DFT results

Compound & Symmetry & Case & Method & Remark & Result \\
\hline
NiMnO2F2 & Cmmm & - & DFT-HSE06 & not the ground state; doubtful & calculated band-gap energy 0.5 eV \\
Pt4ZrHfTi2La2 & #21 & - & DFT-r2SCAN & - & K0 124 GPa \\
Hg3BeS4 & #215 & at 2 GPa & DFT (LDA) & - & volume 21 Å3/atom \\
La2CoC2 & #139 & - & DFT-PBEsol & - & reflectance (589 nm) 47.05 %; refractive index n (λ = 589 nm) 3.173; extinction coefficient κ (λ = 589 nm) 2.560; refractive index n (λ = 193 nm) 1.868; extinction coefficient κ (λ = 193 nm) 1.387 \\
FePd4Mg5 & #123 & - & rMGGAC & doubtful & density of states N(E) averaged over approximately EF ± 0.2 eV 0.369 states/eV per atom \\
15R-ZnS & - & uniaxial strain ε = +0.75% along [0001] & Stillinger-Weber (force field) & - & strain energy 0.227 meV per atom; axial stress under uniaxial loading (tensile positive) 0.481 GPa \\
C10H8As3O6Nb & #5 & - & DSH & - & calculated minimum direct band gap 3.774 eV \\
Cu4Ni3Co & #115 & - & DFT (LDA) & - & element-resolved orbital moment for the most magnetic element 0.100 μ_B; Poisson's ratio (Voigt–Reuss–Hill average) 0.331; isotropic aggregate VP 5.852 km s⁻¹; shear sound speed (polycrystalline) 2.941 km s⁻¹; elastic-constant Debye temperature TD 449.4 K \\
Ti8Mn3Ag & P4/mmm & - & DFT-r2SCAN & - & formation energy 0.0 eV per atom \\
Pd3Ba2P3 & #71 & - & vdW-DF-C09 & doubtful: it includes the strain energy of another functional's geometry & formation energy -1.0 eV per atom \\
ZrCoAs & P4/nmm & - & DFT-HSE06 & - & calculated band-gap energy 0.0 eV \\
CoV & #221 & +3% strain along the [111] axis, no transverse cell relaxation & DFT-HSE06 & - & density of states N(E) averaged over approximately EF ± 0.2 eV 0.232 states/eV per atom; spin polarization ratio near the Fermi energy 64.37 %; highest spin moment of any atom 1.832 μ_B \\
D022-Al3Mg & #139 & - & MS-B86bl & - & calculated band-gap energy 0.0 eV \\
TaNbN2 & P-3m1 & +1.5% biaxial strain in the (11-20) plane, other dimensions held & PET-OMat-S (machine-learned potential) & - & strain energy 11.57 meV per atom; ⟨σ∥⟩ (tension positive) 10.78 GPa \\
C10H6N4O4 & #69 & at 0.5 GPa & r2SCAN+D3(BJ) & without LO-TO splitting & highest phonon wavenumber at q = 0 (without LO–TO splitting) 3217 cm^-1 \\
Zn7Ta & #225 & +3% strain along the [111] axis, no transverse cell relaxation & DFT-r2SCAN & - & density of states N(E) averaged over approximately EF ± 0.2 eV 0.261 states/eV per atom; axial stress under uniaxial loading (tensile positive) 5.108 GPa \\